Computed values

Within r²SCAN, an O atom (bonded to 2 Ga and 1 Zn; to 2 Ga without the defect; 3.22 Å from the defect) at an O vacancy holding two H (charge 0; as two H on metals; the missing O was bonded to 2 Ga and 2 Zn; nearest metals Ga at 1.9 Å, Zn at 2.3 Å, Zn at 2.7 Å, Zn at 3.0 Å and Ga at 3.0 Å) in amorphous Ga-Zn-O with Ga:Zn = 1:1 (remark: such values missed their lab check; a learned potential made the glass) is found to have a quadrupole coupling C_Q of ¹⁷O of 5.26 MHz and a field-gradient asymmetry η of 0.77.
SiCl3F on the Si-terminated (10-12) surface of TaSi2 was studied in r2SCAN+rVV10//rev-vdW-DF2 (remark: the same calculation in rev-vdW-DF2 missed its lab check on binding energies), where its harmonic free energy of adsorption at 10 Pa (200 °C) equals 0.81 eV, its harmonic free energy of adsorption at 10 Pa (300 °C) equals 1.04 eV and its harmonic free energy of adsorption at 10 Pa (400 °C) equals 1.28 eV.
Si(nPr)Cl3 adsorbed on bare Mo(110) (coverage 0.89 per nm², reacted: split into SiC3H7 (on Mo) and 3 × Cl (on Mo), 3 Si-Cl bonds opened) was studied in r2SCAN+rVV10 (remark: this method missed its lab check; other products may be lower), where its reactive adsorption energy from the gas (negative if exothermic) equals -5.90 eV.
Within DD-PBE0 on HSE06 geometries, a B_{i} center in m-hafnium oxide (charge -2, spin 1/2, about C1 symmetry, nucleus: Hf with 7 O at 2.05 to 2.24 Å, 4.72 Å from the atom with the most spin) (remark: this charge is never the stable one) is found to have a net spin on the atom (in its Voronoi cell) of 0.008 electrons.